Computed values

Pd₃TlH (Pm3̄m, no. 221), neutral H-site vacancy, 40-atom cell by r2SCAN -> DOS within ~0.4 eV of EF 0.263 states/eV per atom
Ta₅W₃ (P4/mmm, no. 123), neutral W-on-Ta antisite (site 1 of 3), 32-atom cell by r2SCAN -> DOS within ~0.4 eV of EF 0.837 states/eV per atom
Mg₂Ga (P6̄2m, no. 189), Ca-on-Mg substitution (13-fold site), 1 in 18 by PBEsol (remark: doubtful) -> DOS within ~0.4 eV of EF 0.335 states/eV per atom
NbNiSn (P6₃/mmc, no. 194) by LDA -> DOS within ~0.4 eV of EF 0.892 states/eV per atom
Nb3Rh (Pm-3n), Mg substituting for Nb, 1 in 24 by BEEF-vdW -> DOS within ~0.4 eV of EF 0.884 states/eV per atom
Ca₃PdGa₃Ge₂ (P31m, no. 157), neutral Pd-on-Ge antisite, 54-atom cell by PBEsol -> DOS within ~0.4 eV of EF 0.344 states/eV per atom
TiBi4 (C2/c), Hf substituting for Ti, 1 in 6 by r2SCAN-L -> DOS within ~0.4 eV of EF 0.661 states/eV per atom
Sr₂Au₃AgGa₄ (P4̄m2, no. 115), neutral Sr-site vacancy, 30-atom cell by r2SCAN+rVV10 -> DOS within ~0.4 eV of EF 0.417 states/eV per atom
La₆As₂SeS₃ (C2/m, no. 12), neutral La-site vacancy (next to 2 As, 3 S and 1 Se), 36-atom cell by HSE06 -> DOS within ~0.4 eV of EF 0.306 states/eV per atom
Ca₂Au₃InGa₄ (P4̄m2, no. 115) by HISS -> DOS within ~0.4 eV of EF 0.324 states/eV per atom
D019 WIr3 (P63/mmc), Na substituting for Ir, 1 in 18 by PBEsol -> DOS within ~0.4 eV of EF 0.551 states/eV per atom
SrCa₂Cu₂ (P4/mbm, no. 127) by PBEsol+SOC -> DOS within ~0.4 eV of EF 0.711 states/eV per atom
GaAl₃PSb₃ (R3m, no. 160) by HSE06 -> DOS within ~0.4 eV of EF 0.028 states/eV per atom
Ca₂RhAgN (P4/mmm, no. 123) by LDA -> DOS within ~0.4 eV of EF 0.379 states/eV per atom
YSc2N3 (P-3m1), Hf substituting for Sc, 1 in 8 by PBEsol -> DOS within ~0.4 eV of EF 0.088 states/eV per atom
Ga₃BN₂P₂ (P3m1, no. 156), neutral Ga-site vacancy (site 2 of 3), 32-atom cell by HSE12s -> DOS within ~0.4 eV of EF 0.111 states/eV per atom
MoRu2Ni (P4/mmm) by PBEsol -> DOS within ~0.4 eV of EF 0.838 states/eV per atom
Sc₄BiS₂ (P2₁/m, no. 11), Sn-on-Bi substitution, 1 in 4 by r2SCAN+SOC -> DOS within ~0.4 eV of EF 0.572 states/eV per atom
V₂W₂CN₃ (Fmm2, no. 42), P-on-N substitution (next to 4 V and 2 W), 1 in 9 by PBEsol -> DOS within ~0.4 eV of EF 0.284 states/eV per atom
Ni₄Zn₃Ga (Pmma, no. 51), neutral Ga-site vacancy, 32-atom cell by HSEsol -> DOS within ~0.4 eV of EF 0.313 states/eV per atom
SrCa₃Pt₂Pd (R3m, no. 160) by LDA -> DOS within ~0.4 eV of EF 0.321 states/eV per atom
UNi2Al3 (Cmmm), neutral Al vacancy (site 1 of 2), 36-atom cell by PBEsol -> DOS within ~0.4 eV of EF 1.192 states/eV per atom, total magnetization of the cell 0.000 μB, largest atomic spin magnetic moment 1.476 μB
PtPd₃Sb (C2/m, no. 12) by PBEsol -> DOS within ~0.4 eV of EF 0.643 states/eV per atom
Pt₅S₄Se₃Te₃ (P1, no. 1), neutral S-on-Se antisite (site 3 of 3), 30-atom cell by r2SCAN+D3(BJ) -> DOS within ~0.4 eV of EF 0.225 states/eV per atom